DFT results

Task: estimate the r2SCAN+SOC result for holes in MgGeP2 [I-42d].
Answer: peak thermoelectric power factor per relaxation time at 300 K for a thermopower magnitude of 100 μV/K or more 11 ×10¹⁰ W/(m K² s)

Task: estimate the r2SCAN+SOC result for holes in Sr3Co(CN)3 [P63/m] (remark: The undoped crystal's own electrons and holes change the coefficient by 10 μV/K or more up to 10¹⁸ per cm³ at 900 K, and the second set's often at heavier doping and lower temperature too. Those values hang on the gap, and on giving electrons and holes the same relaxation time. r2SCAN usually makes a gap too narrow. HSE06 gives these bands a gap of 1.68 eV).
Answer: peak thermoelectric power factor per relaxation time at 300 K 19 ×10¹⁰ W/(m K² s), peak thermoelectric power factor per relaxation time at 600 K 24 ×10¹⁰ W/(m K² s) and peak thermoelectric power factor per relaxation time at 900 K 24 ×10¹⁰ W/(m K² s)

Q: What does r2SCAN+SOC give for electrons in KBiO2 [#15]?
A: The peak thermoelectric power factor per relaxation time at 300 K is 3.9 ×10¹⁰ W/(m K² s), the peak thermoelectric power factor per relaxation time at 600 K is 10 ×10¹⁰ W/(m K² s) and the peak thermoelectric power factor per relaxation time at 900 K is 18 ×10¹⁰ W/(m K² s).

Q: What does r2SCAN+SOC give for holes in lithium perchlorate [#62]?
A: The peak thermoelectric power factor per relaxation time at 300 K is 15 ×10¹⁰ W/(m K² s), the peak thermoelectric power factor per relaxation time at 600 K is 22 ×10¹⁰ W/(m K² s) and the peak thermoelectric power factor per relaxation time at 900 K is 23 ×10¹⁰ W/(m K² s).

Task: estimate the HSE06+SOC result for electrons in YAgOTe [#129].
Answer: peak thermoelectric power factor per relaxation time at 300 K 23 ×10¹⁰ W/(m K² s), peak thermoelectric power factor per relaxation time at 600 K 64 ×10¹⁰ W/(m K² s) and peak thermoelectric power factor per relaxation time at 900 K 94 ×10¹⁰ W/(m K² s)

Q: What does HSE06+SOC give for electrons in InSbS3 [#62]?
A: The peak thermoelectric power factor per relaxation time at 300 K is 6.3 ×10¹⁰ W/(m K² s), the peak thermoelectric power factor per relaxation time at 600 K is 15 ×10¹⁰ W/(m K² s) and the peak thermoelectric power factor per relaxation time at 900 K is 25 ×10¹⁰ W/(m K² s).

Q: What does HSE06+SOC give for electrons in BaTiO3 [P21/m]?
A: The peak thermoelectric power factor per relaxation time at 300 K for a thermopower magnitude of 100 μV/K or more is 3.4 ×10¹⁰ W/(m K² s).

Task: estimate the r2SCAN+SOC result for holes in Ca3C3Se [P-6m2].
Answer: peak thermoelectric power factor per relaxation time at 300 K 6.0 ×10¹⁰ W/(m K² s), peak thermoelectric power factor per relaxation time at 600 K 15 ×10¹⁰ W/(m K² s) and peak thermoelectric power factor per relaxation time at 900 K 24 ×10¹⁰ W/(m K² s)

Q: What does r2SCAN+SOC give for electrons in LaSiP3 [#14] (remark: The undoped crystal's own electrons and holes change the coefficient by 10 μV/K or more up to 10¹⁸ per cm³ at 900 K, and the second set's often at heavier doping and lower temperature too. Those values hang on the gap, and on giving electrons and holes the same relaxation time. r2SCAN usually makes a gap too narrow. HSE06 gives these bands a gap of 1.27 eV)?
A: The peak thermoelectric power factor per relaxation time at 300 K for a thermopower magnitude of 100 μV/K or more is 17 ×10¹⁰ W/(m K² s).

Q: What does r2SCAN+SOC give for electrons in titanium(IV) oxysulfate [#15]?
A: The peak thermoelectric power factor per relaxation time at 300 K is 16 ×10¹⁰ W/(m K² s), the peak thermoelectric power factor per relaxation time at 600 K is 23 ×10¹⁰ W/(m K² s) and the peak thermoelectric power factor per relaxation time at 900 K is 24 ×10¹⁰ W/(m K² s).

Task: estimate the r2SCAN+SOC result for holes in Ba3Zn2As4 [#12] (remark: The undoped crystal's own electrons and holes change the coefficient by 10 μV/K or more up to 10²⁰ per cm³ at 300 K, up to 10²⁰ at 600 K and up to 10²⁰ at 900 K, and the second set's often at heavier doping and lower temperature too. Those values, of which some even have their sign reversed, hang on the overlap, and on giving electrons and holes the same relaxation time. r2SCAN can close a real gap. HSE06 gives these bands no gap).
Answer: peak thermoelectric power factor per relaxation time at 300 K 2.7 ×10¹⁰ W/(m K² s), peak thermoelectric power factor per relaxation time at 600 K 2.5 ×10¹⁰ W/(m K² s) and peak thermoelectric power factor per relaxation time at 900 K 3.2 ×10¹⁰ W/(m K² s)

Task: estimate the r2SCAN+SOC result for holes in BaMg4Ge3 [#123] (remark: The undoped crystal's own electrons and holes change the coefficient by 10 μV/K or more up to 10²⁰ per cm³ at 300 K, up to 10²¹ at 600 K and up to 10²¹ at 900 K, and the second set's often at heavier doping and lower temperature too. Those values hang on the overlap, and on giving electrons and holes the same relaxation time. r2SCAN can close a real gap. HSE06 gives these bands no gap).
Answer: peak thermoelectric power factor per relaxation time at 300 K 16 ×10¹⁰ W/(m K² s), peak thermoelectric power factor per relaxation time at 600 K 45 ×10¹⁰ W/(m K² s) and peak thermoelectric power factor per relaxation time at 900 K 62 ×10¹⁰ W/(m K² s)

Q: What does HSE06+SOC give for holes in Ca4N2S [#63]?
A: The peak thermoelectric power factor per relaxation time at 300 K is 10 ×10¹⁰ W/(m K² s), the peak thermoelectric power factor per relaxation time at 600 K is 21 ×10¹⁰ W/(m K² s) and the peak thermoelectric power factor per relaxation time at 900 K is 28 ×10¹⁰ W/(m K² s).

Q: What does r2SCAN+SOC give for electrons in diamond-cubic Ge [Fd-3m] (remark: The undoped crystal's own electrons and holes change the coefficient by 10 μV/K or more up to 10¹⁸ per cm³ at 600 K and up to 10¹⁹ at 900 K, and the second set's often at heavier doping and lower temperature too. Those values hang on the gap, and on giving electrons and holes the same relaxation time. r2SCAN usually makes a gap too narrow. HSE06 gives these bands a gap of 0.69 eV)?
A: The peak thermoelectric power factor per relaxation time at 300 K is 14 ×10¹⁰ W/(m K² s), the peak thermoelectric power factor per relaxation time at 600 K is 52 ×10¹⁰ W/(m K² s) and the peak thermoelectric power factor per relaxation time at 900 K is 110 ×10¹⁰ W/(m K² s).

Task: estimate the HSE06+SOC result for holes in LaSi3N5 [#19].
Answer: peak thermoelectric power factor per relaxation time at 300 K 8.9 ×10¹⁰ W/(m K² s), peak thermoelectric power factor per relaxation time at 600 K 16 ×10¹⁰ W/(m K² s) and peak thermoelectric power factor per relaxation time at 900 K 17 ×10¹⁰ W/(m K² s)

Task: estimate the HSE06+SOC result for holes in Y2TiSnO7 [Imma].
Answer: peak thermoelectric power factor per relaxation time at 300 K 23 ×10¹⁰ W/(m K² s), peak thermoelectric power factor per relaxation time at 600 K 43 ×10¹⁰ W/(m K² s) and peak thermoelectric power factor per relaxation time at 900 K 51 ×10¹⁰ W/(m K² s)

Q: What does HSE06+SOC give for holes in MgIn2SnAs4 [#121]?
A: The peak thermoelectric power factor per relaxation time at 300 K for a thermopower magnitude of 100 μV/K or more is 6.4 ×10¹⁰ W/(m K² s) and the peak thermoelectric power factor per relaxation time at 600 K for a thermopower magnitude of 100 μV/K or more is 26 ×10¹⁰ W/(m K² s).

Task: estimate the r2SCAN+SOC result for holes in cubic spinel zinc indate (remark: The holes are so heavy that they may hop rather than move in bands, which the calculation assumes).
Answer: peak thermoelectric power factor per relaxation time at 300 K 36 ×10¹⁰ W/(m K² s), peak thermoelectric power factor per relaxation time at 600 K 42 ×10¹⁰ W/(m K² s) and peak thermoelectric power factor per relaxation time at 900 K 47 ×10¹⁰ W/(m K² s)

Task: estimate the r2SCAN+SOC result for holes in CuIn2PS2 [#119] (remark: The undoped crystal's own electrons and holes change the coefficient by 10 μV/K or more up to 10¹⁸ per cm³ at 300 K, up to 10¹⁹ at 600 K and up to 10²⁰ at 900 K, and the second set's often at heavier doping and lower temperature too. Those values, of which some even have their sign reversed, hang on the gap, and on giving electrons and holes the same relaxation time. r2SCAN usually makes a gap too narrow. HSE06 gives these bands a gap of 0.97 eV).
Answer: peak thermoelectric power factor per relaxation time at 300 K 13 ×10¹⁰ W/(m K² s), peak thermoelectric power factor per relaxation time at 600 K 33 ×10¹⁰ W/(m K² s) and peak thermoelectric power factor per relaxation time at 900 K 50 ×10¹⁰ W/(m K² s)

Task: estimate the r2SCAN+SOC result for holes in Li2Nb4O11 [#12] (remark: The holes are so heavy that they may hop rather than move in bands, which the calculation assumes).
Answer: peak thermoelectric power factor per relaxation time at 300 K 8.3 ×10¹⁰ W/(m K² s), peak thermoelectric power factor per relaxation time at 600 K 11 ×10¹⁰ W/(m K² s) and peak thermoelectric power factor per relaxation time at 900 K 15 ×10¹⁰ W/(m K² s)

Q: What does r2SCAN+SOC give for holes in gamma-tellurium dioxide [#19]?
A: The peak thermoelectric power factor per relaxation time at 300 K is 12 ×10¹⁰ W/(m K² s), the peak thermoelectric power factor per relaxation time at 600 K is 25 ×10¹⁰ W/(m K² s) and the peak thermoelectric power factor per relaxation time at 900 K is 32 ×10¹⁰ W/(m K² s).

Task: estimate the HSE06+SOC result for holes in BaYAuSe3 [#63].
Answer: peak thermoelectric power factor per relaxation time at 300 K 4.6 ×10¹⁰ W/(m K² s), peak thermoelectric power factor per relaxation time at 600 K 14 ×10¹⁰ W/(m K² s) and peak thermoelectric power factor per relaxation time at 900 K 24 ×10¹⁰ W/(m K² s)

Q: What does r2SCAN+SOC give for electrons in CsTa(PO4)2 [C2/m]?
A: The peak thermoelectric power factor per relaxation time at 300 K is 6.2 ×10¹⁰ W/(m K² s), the peak thermoelectric power factor per relaxation time at 600 K is 15 ×10¹⁰ W/(m K² s) and the peak thermoelectric power factor per relaxation time at 900 K is 21 ×10¹⁰ W/(m K² s).

Q: What does HSE06+SOC give for holes in SrAu2GeSe4 [#23]?
A: The peak thermoelectric power factor per relaxation time at 300 K is 3.6 ×10¹⁰ W/(m K² s), the peak thermoelectric power factor per relaxation time at 600 K is 9.3 ×10¹⁰ W/(m K² s) and the peak thermoelectric power factor per relaxation time at 900 K is 16 ×10¹⁰ W/(m K² s).

Q: What does DFT-HSE06 give for electrons in Er2Si2O7 [C2/m]?
A: The peak thermoelectric power factor per relaxation time at 300 K is 2.9 ×10¹⁰ W/(m K² s), the peak thermoelectric power factor per relaxation time at 600 K is 8.0 ×10¹⁰ W/(m K² s) and the peak thermoelectric power factor per relaxation time at 900 K is 14 ×10¹⁰ W/(m K² s).

Q: What does HSE06+SOC give for electrons in strontium selenite [#11]?
A: The peak thermoelectric power factor per relaxation time at 300 K is 11 ×10¹⁰ W/(m K² s), the peak thermoelectric power factor per relaxation time at 600 K is 25 ×10¹⁰ W/(m K² s) and the peak thermoelectric power factor per relaxation time at 900 K is 35 ×10¹⁰ W/(m K² s).

Task: estimate the r2SCAN+SOC result for electrons in AsTeS2 [#1] (remark: The undoped crystal's own electrons and holes change the coefficient by 10 μV/K or more up to 10¹⁸ per cm³ at 900 K, and the second set's often at heavier doping and lower temperature too. Those values hang on the gap, and on giving electrons and holes the same relaxation time. r2SCAN usually makes a gap too narrow. HSE06 gives these bands a gap of 1.45 eV).
Answer: peak thermoelectric power factor per relaxation time at 300 K 8.6 ×10¹⁰ W/(m K² s), peak thermoelectric power factor per relaxation time at 600 K 20 ×10¹⁰ W/(m K² s) and peak thermoelectric power factor per relaxation time at 900 K 30 ×10¹⁰ W/(m K² s)

Q: What does HSE06+SOC give for holes in CdSiSb2 [I-42d]?
A: The peak thermoelectric power factor per relaxation time at 300 K for a thermopower magnitude of 100 μV/K or more is 3.2 ×10¹⁰ W/(m K² s) and the peak thermoelectric power factor per relaxation time at 600 K for a thermopower magnitude of 100 μV/K or more is 16 ×10¹⁰ W/(m K² s).

Q: What does r2SCAN+SOC give for electrons in Ca3AsCl3 [#221]?
A: The peak thermoelectric power factor per relaxation time at 300 K is 12 ×10¹⁰ W/(m K² s), the peak thermoelectric power factor per relaxation time at 600 K is 35 ×10¹⁰ W/(m K² s) and the peak thermoelectric power factor per relaxation time at 900 K is 63 ×10¹⁰ W/(m K² s).

Q: What does HSE06+SOC give for holes in B2AsP [#122]?
A: The peak thermoelectric power factor per relaxation time at 300 K is 11 ×10¹⁰ W/(m K² s), the peak thermoelectric power factor per relaxation time at 600 K is 36 ×10¹⁰ W/(m K² s) and the peak thermoelectric power factor per relaxation time at 900 K is 67 ×10¹⁰ W/(m K² s).

Task: estimate the r2SCAN+SOC result for holes in Zn3BeS4 [#121].
Answer: peak thermoelectric power factor per relaxation time at 300 K 18 ×10¹⁰ W/(m K² s), peak thermoelectric power factor per relaxation time at 600 K 50 ×10¹⁰ W/(m K² s) and peak thermoelectric power factor per relaxation time at 900 K 86 ×10¹⁰ W/(m K² s)

Task: estimate the HSE06+SOC result for holes in wurtzite zinc(II) sulfide [#186].
Answer: peak thermoelectric power factor per relaxation time at 300 K for a thermopower magnitude of 100 μV/K or more 9.2 ×10¹⁰ W/(m K² s)